Relaxed structures from a DFT study of a Ge vacancy near the interface of SiO2 on relaxed Si0.25Ge0.75(001)

They can include metastable forms and reference structures, such as a clean host or a free molecule. Learned potentials proposed many of the starting structures, and made any amorphous part.

A periodic cell (Ge69H4O72Si66, charge -2), relaxed in r2SCAN:
211
Lattice="11.2212 0 0 0 11.2212 0 0.0683 0.5976 30.4881" pbc="T T T"
O 10.554 5.552 0.079
O 11.121 0.332 0.342
Ge 1.664 7.445 0.499
O 5.363 9.29 0.468
O 3.563 11.135 0.453
Ge 6.648 1.187 0.57
Si 4.798 4.822 0.743
Si 6.685 6.383 0.746
Si 0.963 1.482 0.85
Si 9.638 4.481 0.904
Si 10.071 10.393 0.85
Si 5.888 8.379 1.742
Si 2.747 0.352 1.858
Ge 2.898 5.823 1.87
Ge 5.594 2.931 2.009
Ge 0.097 8.672 1.983
Ge 8.365 0.228 2.086
Ge 11.045 3.042 2.138
Ge 8.313 5.743 2.335
Ge 1.489 4.396 3.342
Ge 4.31 7.252 3.294
Ge 7.047 9.844 3.342
Ge 4.044 1.645 3.434
Ge 9.845 7.292 3.423
Ge 1.55 10.056 3.362
Ge 9.814 1.546 3.61
Ge 7.016 4.182 3.606
Ge 5.545 0.111 4.701
Ge 0.038 5.794 4.747
Si 2.915 8.626 4.731
Ge 5.542 5.712 4.818
Si 2.511 2.884 4.941
Si 8.504 8.656 4.852
Ge 0.383 0.39 4.994
Si 8.47 2.923 4.983
Si 4.082 4.292 6.104
Ge 1.477 7.224 6.119
Ge 7.077 7.163 6.109
Si 9.958 10.061 6.083
Ge 7.005 1.487 6.188
Si 9.964 4.307 6.173
Si 4.147 10.031 6.161
Ge 2.57 0.27 7.439
Ge 0.363 2.842 7.367
Ge 5.539 2.943 7.514
Ge 2.842 5.763 7.543
Ge 0.019 8.612 7.532
Ge 5.624 8.619 7.529
Ge 8.525 11.346 7.539
Ge 8.499 5.719 7.558
Ge 4.126 1.533 8.933
Ge 9.966 1.609 8.876
Ge 7.052 4.293 8.935
Ge 1.451 4.343 8.97
Ge 4.238 7.189 8.952
Ge 9.843 7.189 8.97
Ge 1.477 9.944 8.991
Ge 7.081 9.971 8.957
Si 8.521 2.945 10.313
Ge 5.63 5.731 10.346
Ge 5.625 11.374 10.347
Si 2.867 2.996 10.377
Ge 11.221 5.728 10.374
Si 2.871 8.557 10.387
Si 8.439 8.582 10.366
Ge 0.024 11.353 10.378
Ge 7.105 1.584 11.728
Si 9.829 4.314 11.745
Ge 1.465 7.128 11.743
Ge 7.039 7.169 11.74
Si 4.253 9.953 11.731
Si 9.815 9.951 11.718
Ge 1.472 1.597 11.758
Si 4.233 4.353 11.751
Ge 5.685 3.038 13.13
Ge 8.434 5.712 13.121
Ge 11.192 8.531 13.065
Ge 2.915 11.377 13.126
Ge 0.031 2.99 13.19
Ge 2.842 5.692 13.194
Ge 5.599 8.559 13.169
Ge 8.486 11.35 13.156
Ge 1.403 9.946 14.4
Ge 9.845 7.08 14.535
Ge 4.357 1.596 14.555
Ge 9.849 1.585 14.611
Ge 4.148 7.175 14.619
Ge 7.095 9.906 14.565
Ge 1.458 4.32 14.711
Ge 7.01 4.447 14.665
Si 8.52 8.515 15.926
Si 2.672 8.582 15.907
Ge 0.097 11.336 15.941
Si 2.897 2.854 16.035
Si 8.438 3.005 15.971
Ge 5.767 11.354 15.987
Ge 11.255 5.807 16.119
Ge 5.576 5.912 16.131
Ge 3.778 10.357 17.024
Si 2.052 0.846 17.122
Si 10.325 9.501 17.101
Si 0.846 7.823 17.249
Si 7.227 1.539 17.329
Si 4.276 4.287 17.371
Si 7.069 7.379 17.425
Ge 9.908 4.201 17.472
H 10.922 3.165 17.983
O 8.429 0.899 18.295
O 7.739 6.275 18.413
Si 5.565 2.663 18.53
O 3.315 5.065 18.512
O 6.503 8.542 18.471
H 3.973 10.002 18.497
O 9.907 9.929 18.65
O 1.875 0.802 18.793
O 1.038 7.695 18.909
O 4.387 1.604 18.99
Si 8.893 5.49 19.222
Si 9.026 11.075 19.372
Si 2.948 1.579 19.722
O 0.908 5.21 19.674
Si 2.401 4.618 19.769
O 9.956 6.598 19.781
O 2.299 3.036 19.884
O 6.235 3.174 19.922
Si 0.337 6.698 19.971
Si 6.673 9.153 19.959
O 7.73 10.37 20.056
O 9.989 0.609 20.465
O 8.172 4.823 20.529
O 5.233 9.691 20.513
Si 6.722 4.263 20.988
O 5.598 5.428 21.046
O 7.163 8.002 21.014
O 3.204 0.982 21.19
O 2.998 5.128 21.174
O 3.987 7.511 21.292
O 0.672 7.158 21.483
Si 4.241 5.973 21.717
Si 4.442 8.992 21.751
Si 10.573 11.464 21.94
O 3.148 9.825 22.223
O 10.057 9.953 22.169
O 0.963 11.441 22.193
O 6.845 3.502 22.397
Si 2.573 11.341 22.387
Si 6.954 7.982 22.622
O 5.559 8.782 22.936
O 9.927 1.248 23.023
Si 0.52 6.907 23.068
O 6.905 6.467 23.17
O 4.241 5.814 23.328
O 11.028 5.495 23.393
O 8.17 8.659 23.395
Si 9.683 9.149 23.508
O 10.784 8.013 23.733
O 3.105 0.652 23.821
O 1.953 6.989 23.794
Si 6.576 3.053 23.918
O 5.194 2.24 24.075
O 7.723 1.994 24.336
Si 9.335 1.96 24.348
O 9.836 3.473 24.344
Si 3.224 6.298 24.499
Si 10.144 5.005 24.66
Si 7.185 5.927 24.68
O 6.595 4.417 24.813
O 8.788 5.865 24.849
O 9.682 10.095 24.779
Si 4.086 1.387 24.89
O 2.8 5.012 25.361
O 3.941 7.393 25.438
O 9.817 1.235 25.711
O 3.185 2.444 25.702
O 6.527 6.996 25.716
O 10.986 5.133 26.019
Si 10.235 10.923 26.014
O 4.771 11.589 25.961
O 0.627 10.798 26.116
Si 3.222 3.879 26.43
Si 5.189 7.597 26.454
O 5.221 9.165 26.872
O 4.668 4.191 27.068
Si 4.516 10.595 27.243
O 9.585 10.309 27.359
O 2.905 10.445 27.366
Si 1.427 11.046 27.515
O 2.196 3.856 27.646
Si 10.74 5.093 27.616
O 1.334 1.401 27.806
O 4.993 6.708 27.787
O 9.232 5.594 27.939
O 10.954 3.572 28.174
Si 5.25 5.16 28.229
O 6.818 4.78 28.303
O 0.589 6.122 28.268
Si 1.187 2.878 28.429
Si 10.296 9.765 28.718
O 0.634 10.248 28.673
O 5.039 11.172 28.671
O 10.342 8.166 28.862
Si 8.077 5.445 29.07
Si 0.185 7.097 29.519
O 4.544 4.951 29.659
O 7.528 6.84 29.73
H 7.346 2.362 29.791
O 9.484 10.407 29.943
O 1.578 2.833 29.978
O 8.665 4.479 30.242
Si 5.095 11.349 30.329
H 2.706 9.069 30.407

A periodic cell (Ge69H4O72Si66, charge -1, net moment 3 μB), relaxed in r2SCAN:
211
Lattice="11.2212 0 0 0 11.2212 0 0.0683 0.5976 30.4881" pbc="T T T"
O 10.586 5.562 0.121
O 11.152 0.339 0.348
Ge 6.691 1.183 0.542
Ge 1.675 7.462 0.533
O 5.38 9.303 0.469
O 3.585 11.138 0.451
Si 4.799 4.827 0.725
Si 6.686 6.39 0.74
Si 0.983 1.502 0.835
Si 9.642 4.496 0.913
Si 10.096 10.406 0.854
Si 5.895 8.382 1.733
Si 2.771 0.38 1.841
Ge 2.912 5.822 1.883
Ge 5.662 2.948 1.954
Ge 0.11 8.702 2.02
Ge 8.38 0.217 2.084
Ge 11.048 3.038 2.135
Ge 8.317 5.764 2.337
Ge 1.461 4.403 3.348
Ge 4.312 7.263 3.292
Ge 7.069 9.831 3.336
Ge 4.159 1.61 3.364
Ge 9.87 7.289 3.437
Ge 1.594 10.09 3.393
Ge 9.787 1.585 3.608
Ge 7.02 4.197 3.597
Si 2.931 8.623 4.746
Ge 5.591 11.304 4.7
Si 2.788 2.986 4.784
Ge 5.572 5.742 4.802
Ge 0.031 5.785 4.783
Si 8.51 8.644 4.845
Ge 0.239 0.332 4.987
Si 8.447 2.949 4.992
Ge 1.479 7.225 6.123
Ge 7.083 7.174 6.132
Ge 7.007 1.487 6.192
Si 4.156 4.343 6.16
Si 9.898 4.345 6.207
Si 4.21 9.988 6.162
Si 9.914 10.034 6.156
Ge 2.7 0.233 7.391
Ge 0.158 2.802 7.366
Ge 5.569 2.943 7.543
Ge 5.63 8.592 7.537
Ge 8.474 5.746 7.572
Ge 2.81 5.751 7.558
Ge 0.029 8.601 7.555
Ge 8.479 11.34 7.58
Ge 4.14 1.537 8.94
Ge 9.885 1.599 8.935
Ge 1.402 4.28 8.922
Ge 7.047 4.317 8.961
Ge 4.218 7.183 8.957
Ge 9.836 7.187 8.988
Ge 7.054 9.948 8.983
Ge 1.477 9.988 8.959
Si 8.48 2.955 10.348
Si 2.836 2.981 10.357
Ge 5.608 5.739 10.357
Ge 11.217 5.7 10.356
Si 2.853 8.578 10.368
Si 8.434 8.579 10.378
Ge 5.613 11.369 10.361
Ge 11.241 11.364 10.376
Ge 7.076 1.586 11.748
Si 4.204 4.348 11.736
Ge 1.449 7.13 11.718
Ge 7.027 7.17 11.748
Si 4.235 9.952 11.734
Si 9.81 9.955 11.716
Ge 1.459 1.596 11.765
Si 9.818 4.316 11.753
Ge 5.653 3.039 13.131
Ge 8.423 5.713 13.124
Ge 11.18 8.524 13.056
Ge 2.901 11.376 13.129
Ge 11.241 2.993 13.191
Ge 2.823 5.7 13.178
Ge 5.586 8.563 13.17
Ge 8.476 11.354 13.155
Ge 1.389 9.939 14.394
Ge 9.832 7.082 14.534
Ge 4.339 1.596 14.559
Ge 9.837 1.588 14.609
Ge 4.135 7.173 14.612
Ge 7.084 9.912 14.562
Ge 1.444 4.329 14.705
Ge 6.994 4.447 14.658
Si 8.509 8.521 15.921
Si 2.659 8.58 15.9
Ge 0.081 11.334 15.932
Si 2.881 2.862 16.03
Si 8.424 3.007 15.964
Ge 5.758 11.358 15.986
Ge 11.242 5.811 16.115
Ge 5.564 5.911 16.123
Ge 3.768 10.356 17.014
Si 2.04 0.847 17.11
Si 10.313 9.505 17.101
Si 0.833 7.825 17.247
Si 7.22 1.545 17.33
Si 4.266 4.288 17.365
Si 7.058 7.382 17.417
Ge 9.899 4.201 17.463
H 10.915 3.16 17.959
O 8.426 0.907 18.288
O 7.735 6.273 18.393
Si 5.551 2.663 18.529
O 3.309 5.072 18.5
O 6.493 8.543 18.458
H 3.96 9.997 18.485
O 9.901 9.94 18.647
O 1.863 0.798 18.777
O 1.028 7.695 18.902
O 4.373 1.596 18.965
Si 8.884 5.491 19.212
Si 9.017 11.083 19.372
Si 2.937 1.577 19.707
O 0.901 5.208 19.657
Si 2.394 4.617 19.757
O 9.948 6.595 19.77
O 2.29 3.034 19.853
O 6.204 3.176 19.925
Si 6.661 9.157 19.949
Si 0.329 6.694 19.965
O 7.716 10.375 20.041
O 9.973 0.616 20.47
O 8.159 4.816 20.51
O 5.219 9.692 20.497
Si 6.709 4.268 20.982
O 5.595 5.442 21.038
O 7.156 8.007 21.001
O 3.2 0.988 21.176
O 2.996 5.116 21.163
O 3.963 7.513 21.265
O 0.669 7.143 21.477
Si 4.23 5.98 21.701
Si 4.423 8.991 21.732
Si 10.567 11.474 21.944
O 3.134 9.83 22.207
O 10.063 9.96 22.175
O 0.958 11.462 22.185
O 6.842 3.511 22.392
Si 2.568 11.348 22.375
Si 6.944 7.991 22.61
O 5.538 8.772 22.919
O 9.922 1.253 23.034
Si 0.511 6.895 23.062
O 6.919 6.477 23.16
O 4.235 5.835 23.313
O 11.034 5.477 23.393
O 8.146 8.695 23.381
Si 9.672 9.146 23.501
O 10.75 7.987 23.711
O 3.107 0.654 23.81
O 1.94 6.997 23.796
Si 6.573 3.064 23.914
O 5.194 2.247 24.069
O 7.724 2.016 24.342
Si 9.335 1.961 24.363
O 9.866 3.463 24.398
Si 3.22 6.308 24.488
Si 10.154 5.006 24.668
Si 7.188 5.935 24.669
O 6.583 4.431 24.805
O 9.694 10.065 24.793
Si 4.086 1.39 24.878
O 8.789 5.855 24.85
O 2.811 5.013 25.347
O 3.939 7.397 25.435
O 9.798 1.215 25.723
O 3.187 2.442 25.701
O 6.532 7.006 25.705
O 10.999 5.179 26.026
Si 10.233 10.909 26.02
O 4.77 11.591 25.951
O 0.627 10.803 26.13
Si 3.229 3.882 26.415
Si 5.193 7.603 26.442
O 5.22 9.17 26.87
O 4.674 4.192 27.064
Si 4.52 10.601 27.232
O 9.59 10.296 27.371
O 2.912 10.461 27.383
Si 1.43 11.054 27.523
O 2.202 3.866 27.634
Si 10.753 5.118 27.619
O 1.329 1.407 27.826
O 5.006 6.714 27.78
O 9.245 5.617 27.953
O 10.96 3.594 28.173
Si 5.254 5.166 28.215
O 6.823 4.782 28.317
O 0.601 6.136 28.297
Si 1.192 2.896 28.418
Si 10.305 9.77 28.728
O 0.644 10.247 28.686
O 5.056 11.18 28.663
O 10.344 8.173 28.906
Si 8.083 5.455 29.069
Si 0.193 7.108 29.543
O 4.539 4.965 29.648
O 7.535 6.85 29.735
H 7.428 2.336 29.776
O 1.585 2.865 29.973
O 9.5 10.419 29.959
O 8.677 4.495 30.25
Si 5.114 11.354 30.311
H 2.744 9.066 30.454

A periodic cell (Ge69H4O72Si66, charge -4), relaxed in r2SCAN:
211
Lattice="11.2212 0 0 0 11.2212 0 0.0683 0.5976 30.4881" pbc="T T T"
O 10.545 5.547 0.069
O 11.152 0.338 0.334
O 3.571 11.152 0.41
Ge 6.694 1.186 0.545
O 5.369 9.301 0.469
Ge 1.676 7.441 0.56
Si 4.8 4.825 0.757
Si 6.681 6.393 0.757
Si 0.985 1.489 0.874
Si 9.64 4.484 0.927
Si 10.105 10.409 0.886
Si 5.891 8.384 1.75
Si 2.782 0.352 1.854
Ge 2.894 5.784 1.919
Ge 5.637 2.924 1.978
Ge 0.133 8.71 2.046
Ge 8.39 0.241 2.104
Ge 11.045 3.04 2.159
Ge 8.315 5.76 2.348
Ge 4.316 7.244 3.301
Ge 7.072 9.837 3.339
Ge 4.107 1.633 3.401
Ge 1.494 4.334 3.425
Ge 9.873 7.293 3.45
Ge 1.587 10.123 3.428
Ge 7.008 4.188 3.609
Ge 9.826 1.551 3.655
Si 2.946 8.631 4.738
Ge 5.567 11.299 4.691
Ge 5.531 5.698 4.826
Ge 0.022 5.766 4.786
Si 8.524 8.666 4.862
Si 2.563 2.745 4.964
Si 8.461 2.954 4.987
Ge 0.433 0.525 5.125
Si 4.068 4.259 6.099
Ge 1.478 7.227 6.111
Ge 7.073 7.17 6.11
Si 9.963 10.094 6.096
Ge 7.003 1.489 6.177
Si 4.208 9.987 6.192
Si 9.895 4.344 6.254
Ge 2.629 0.307 7.24
Ge 0.224 2.752 7.242
Ge 5.536 2.937 7.519
Ge 2.799 5.722 7.534
Ge 0.028 8.633 7.528
Ge 5.641 8.584 7.51
Ge 8.457 5.761 7.551
Ge 8.502 11.351 7.556
Ge 4.104 1.496 8.894
Ge 9.9 1.66 8.887
Ge 1.344 4.265 8.885
Ge 7.03 4.313 8.934
Ge 4.204 7.18 8.927
Ge 1.523 10.02 8.904
Ge 9.837 7.203 8.962
Ge 7.058 9.962 8.958
Si 2.825 2.984 10.308
Si 8.469 2.953 10.331
Ge 5.592 5.736 10.331
Ge 11.214 5.71 10.339
Si 2.838 8.584 10.343
Ge 5.601 11.383 10.335
Ge 11.239 11.374 10.315
Si 8.435 8.593 10.356
Ge 1.452 1.6 11.727
Ge 7.067 1.588 11.733
Si 4.185 4.342 11.712
Si 9.807 4.324 11.731
Ge 1.441 7.139 11.704
Ge 7.021 7.171 11.72
Si 4.233 9.951 11.71
Si 9.818 9.973 11.687
Ge 11.179 8.542 13.039
Ge 5.639 3.043 13.115
Ge 8.415 5.718 13.109
Ge 2.892 11.379 13.103
Ge 8.479 11.362 13.135
Ge 11.236 2.996 13.166
Ge 2.814 5.699 13.161
Ge 5.581 8.564 13.15
Ge 1.38 9.954 14.387
Ge 4.322 1.604 14.546
Ge 9.826 7.097 14.516
Ge 7.084 9.914 14.544
Ge 9.836 1.592 14.594
Ge 6.979 4.452 14.644
Ge 4.126 7.177 14.597
Ge 1.44 4.325 14.691
Si 8.414 3.008 15.949
Si 8.505 8.529 15.92
Si 2.652 8.587 15.892
Ge 0.08 11.347 15.939
Si 2.868 2.863 16.038
Ge 5.753 11.361 15.97
Ge 11.241 5.821 16.098
Ge 5.554 5.923 16.121
Ge 3.763 10.36 17.013
Si 2.038 0.849 17.122
Si 10.314 9.509 17.097
Si 0.83 7.827 17.241
Si 7.214 1.544 17.316
Ge 9.886 4.213 17.443
Si 4.26 4.294 17.36
Si 7.051 7.39 17.413
H 10.894 3.183 17.982
O 8.411 0.917 18.314
O 7.721 6.298 18.424
Si 5.554 2.672 18.508
O 3.312 5.061 18.531
O 6.493 8.555 18.474
H 3.954 10.004 18.489
O 9.9 9.941 18.657
O 1.867 0.804 18.803
O 1.029 7.691 18.91
O 4.383 1.611 18.993
Si 8.882 5.494 19.2
Si 9.018 11.085 19.371
Si 2.946 1.579 19.72
O 0.899 5.202 19.689
Si 2.394 4.613 19.778
O 9.946 6.593 19.786
O 2.295 3.033 19.917
O 6.215 3.181 19.914
Si 0.326 6.693 19.964
Si 6.67 9.163 19.956
O 7.73 10.376 20.071
O 9.98 0.614 20.479
O 8.164 4.825 20.518
O 5.234 9.702 20.527
Si 6.716 4.267 20.97
O 5.593 5.435 21.049
O 7.159 8.009 21.014
O 3.214 0.976 21.189
O 2.988 5.132 21.186
O 3.982 7.517 21.291
O 0.66 7.151 21.483
Si 4.235 5.977 21.716
Si 4.441 8.994 21.755
Si 10.575 11.472 21.946
O 3.149 9.826 22.237
O 10.065 9.963 22.192
O 0.967 11.45 22.194
O 6.847 3.506 22.384
Si 2.578 11.346 22.387
Si 6.955 7.985 22.62
O 5.557 8.776 22.942
O 9.94 1.258 23.038
Si 0.512 6.897 23.065
O 6.921 6.469 23.163
O 4.244 5.826 23.329
O 11.021 5.486 23.399
O 8.166 8.673 23.394
Si 9.684 9.149 23.522
O 10.776 8.003 23.732
O 3.107 0.66 23.822
O 1.945 6.98 23.792
Si 6.578 3.058 23.903
O 5.199 2.24 24.058
O 7.728 2.005 24.327
Si 9.34 1.962 24.364
O 9.854 3.47 24.389
Si 3.221 6.296 24.5
Si 10.151 5.009 24.682
Si 7.184 5.929 24.676
O 6.591 4.42 24.8
O 9.685 10.075 24.806
Si 4.097 1.391 24.889
O 8.785 5.859 24.856
O 2.804 5.004 25.354
O 3.932 7.394 25.439
O 9.798 1.221 25.723
O 3.205 2.45 25.706
O 6.52 7.003 25.698
O 4.794 11.593 25.946
O 10.997 5.17 26.031
Si 10.237 10.915 26.038
O 0.63 10.812 26.119
Si 3.235 3.885 26.439
Si 5.186 7.601 26.451
O 5.222 9.172 26.849
O 4.681 4.21 27.063
Si 4.531 10.606 27.241
O 2.918 10.472 27.343
O 9.601 10.309 27.386
Si 1.438 11.063 27.52
O 2.208 3.859 27.65
Si 10.751 5.116 27.637
O 1.336 1.418 27.8
O 5.001 6.716 27.781
O 9.237 5.602 27.944
O 10.966 3.585 28.164
Si 5.263 5.17 28.24
O 6.831 4.793 28.295
O 0.607 6.135 28.285
Si 1.194 2.89 28.445
Si 10.322 9.769 28.75
O 0.659 10.255 28.672
O 5.067 11.171 28.657
O 10.371 8.171 28.866
Si 8.085 5.454 29.086
Si 0.209 7.105 29.554
H 7.407 2.299 29.741
O 4.545 4.963 29.655
O 7.528 6.848 29.727
O 1.585 2.849 29.986
O 9.519 10.41 29.972
O 8.669 4.481 30.248
Si 5.118 11.362 30.331
H 2.729 9.031 30.421

A periodic cell (Ge69H4O72Si66, charge -3, net moment 1 μB), relaxed in r2SCAN:
211
Lattice="11.2212 0 0 0 11.2212 0 0.0683 0.5976 30.4881" pbc="T T T"
O 10.551 5.556 0.076
O 11.138 0.333 0.337
O 3.566 11.14 0.436
Ge 6.675 1.187 0.535
Ge 1.673 7.448 0.528
O 5.368 9.297 0.465
Si 4.8 4.83 0.747
Si 6.685 6.393 0.751
Si 0.973 1.486 0.86
Si 9.641 4.486 0.915
Si 10.088 10.399 0.867
Si 5.888 8.385 1.745
Si 2.768 0.361 1.858
Ge 2.895 5.806 1.894
Ge 5.63 2.93 1.971
Ge 0.119 8.696 2.018
Ge 8.368 0.232 2.08
Ge 11.047 3.044 2.145
Ge 8.318 5.756 2.34
Ge 4.307 7.257 3.298
Ge 7.06 9.84 3.339
Ge 4.097 1.651 3.399
Ge 1.502 4.357 3.385
Ge 9.863 7.293 3.438
Ge 1.562 10.102 3.403
Ge 9.803 1.549 3.612
Ge 7.007 4.193 3.6
Ge 5.56 0.1 4.688
Si 2.925 8.639 4.741
Ge 5.536 5.713 4.822
Ge 0.041 5.777 4.764
Si 2.566 2.8 4.939
Si 8.514 8.662 4.857
Si 8.458 2.939 4.975
Ge 0.371 0.472 5.051
Si 4.08 4.274 6.089
Ge 1.476 7.228 6.118
Ge 7.075 7.17 6.106
Si 9.953 10.08 6.086
Ge 7.002 1.491 6.182
Si 9.927 4.323 6.199
Si 4.176 10.023 6.175
Ge 0.251 2.778 7.343
Ge 2.613 0.325 7.357
Ge 5.541 2.948 7.515
Ge 2.821 5.736 7.53
Ge 0.026 8.633 7.527
Ge 5.629 8.606 7.518
Ge 8.505 11.345 7.547
Ge 8.484 5.742 7.552
Ge 4.134 1.523 8.93
Ge 9.905 1.621 8.908
Ge 1.401 4.298 8.925
Ge 7.042 4.309 8.934
Ge 4.215 7.186 8.935
Ge 1.502 9.996 8.944
Ge 9.845 7.2 8.963
Ge 7.067 9.965 8.96
Si 2.849 2.993 10.348
Si 8.483 2.954 10.333
Ge 5.61 5.74 10.336
Ge 11.22 5.718 10.352
Si 2.851 8.576 10.361
Si 8.439 8.586 10.36
Ge 5.621 11.381 10.35
Ge 11.241 11.361 10.355
Ge 1.461 1.602 11.744
Ge 7.084 1.589 11.742
Si 9.818 4.322 11.739
Si 4.209 4.354 11.734
Ge 1.452 7.136 11.721
Ge 7.029 7.173 11.73
Si 4.241 9.955 11.72
Si 9.815 9.96 11.707
Ge 5.656 3.043 13.127
Ge 8.421 5.717 13.115
Ge 11.183 8.534 13.054
Ge 2.9 11.38 13.115
Ge 11.242 2.995 13.18
Ge 2.825 5.7 13.178
Ge 5.587 8.564 13.159
Ge 8.482 11.357 13.151
Ge 1.389 9.95 14.393
Ge 9.833 7.087 14.528
Ge 4.335 1.601 14.552
Ge 9.843 1.589 14.605
Ge 4.136 7.178 14.608
Ge 7.087 9.911 14.555
Ge 1.448 4.325 14.701
Ge 6.993 4.45 14.655
Si 8.509 8.522 15.924
Si 2.66 8.586 15.899
Ge 0.087 11.341 15.941
Si 2.878 2.859 16.038
Si 8.424 3.006 15.961
Ge 5.757 11.358 15.978
Ge 11.246 5.814 16.11
Ge 5.563 5.918 16.125
Ge 3.768 10.359 17.019
Si 2.042 0.847 17.124
Si 10.317 9.505 17.099
Si 0.836 7.825 17.245
Si 7.218 1.541 17.322
Si 4.265 4.291 17.365
Si 7.057 7.384 17.418
Ge 9.895 4.207 17.458
H 10.905 3.173 17.984
O 8.417 0.908 18.304
O 7.727 6.286 18.417
Si 5.557 2.668 18.519
O 3.312 5.064 18.521
O 6.494 8.548 18.471
H 3.96 10.002 18.493
O 9.902 9.935 18.654
O 1.87 0.8 18.8
O 1.032 7.694 18.909
O 4.383 1.609 18.993
Si 8.885 5.493 19.211
Si 9.02 11.08 19.372
Si 2.944 1.58 19.722
O 0.901 5.208 19.683
Si 2.394 4.616 19.773
O 9.948 6.598 19.781
O 2.291 3.034 19.895
O 6.226 3.181 19.915
Si 0.329 6.698 19.968
Si 6.669 9.158 19.956
O 7.727 10.372 20.063
O 9.981 0.612 20.472
O 8.167 4.827 20.524
O 5.231 9.696 20.518
Si 6.717 4.268 20.977
O 5.594 5.434 21.046
O 7.158 8.004 21.011
O 3.208 0.985 21.192
O 2.992 5.127 21.18
O 3.979 7.514 21.29
O 0.661 7.157 21.483
Si 4.235 5.976 21.715
Si 4.439 8.993 21.751
Si 10.573 11.47 21.943
O 3.148 9.828 22.229
O 10.062 9.959 22.182
O 0.964 11.448 22.191
O 6.843 3.505 22.387
Si 2.574 11.346 22.387
Si 6.952 7.982 22.618
O 5.556 8.776 22.936
O 9.934 1.256 23.031
Si 0.514 6.904 23.067
O 6.913 6.467 23.164
O 4.242 5.822 23.327
O 11.023 5.492 23.397
O 8.166 8.666 23.389
Si 9.681 9.15 23.514
O 10.778 8.011 23.735
O 3.103 0.657 23.823
O 1.948 6.988 23.79
Si 6.576 3.057 23.909
O 5.194 2.243 24.063
O 7.723 2 24.329
Si 9.336 1.963 24.355
O 9.841 3.474 24.368
Si 3.221 6.298 24.497
Si 10.146 5.009 24.672
Si 7.184 5.93 24.676
O 6.594 4.419 24.805
O 9.675 10.086 24.792
Si 4.091 1.392 24.888
O 8.786 5.865 24.852
O 2.799 5.009 25.354
O 3.935 7.394 25.437
O 9.805 1.23 25.717
O 3.197 2.45 25.705
O 6.523 7.002 25.703
O 10.991 5.153 26.026
Si 10.231 10.92 26.024
O 4.783 11.594 25.951
O 0.624 10.805 26.111
Si 3.227 3.886 26.433
Si 5.188 7.603 26.449
O 5.221 9.173 26.854
O 4.672 4.21 27.063
Si 4.521 10.602 27.237
O 2.909 10.461 27.345
O 9.591 10.31 27.371
Si 1.43 11.056 27.51
O 2.2 3.859 27.646
Si 10.745 5.106 27.627
O 1.331 1.411 27.795
O 5.001 6.72 27.783
O 9.233 5.601 27.941
O 10.958 3.58 28.169
Si 5.255 5.172 28.234
O 6.822 4.79 28.301
O 0.598 6.128 28.278
Si 1.189 2.884 28.434
Si 10.31 9.767 28.731
O 0.647 10.252 28.667
O 5.046 11.172 28.662
O 10.357 8.169 28.859
Si 8.08 5.453 29.078
Si 0.198 7.105 29.535
H 7.392 2.31 29.74
O 4.539 4.968 29.654
O 7.529 6.849 29.728
O 1.583 2.836 29.978
O 9.504 10.406 29.956
O 8.668 4.484 30.244
Si 5.104 11.356 30.327
H 2.719 9.054 30.408
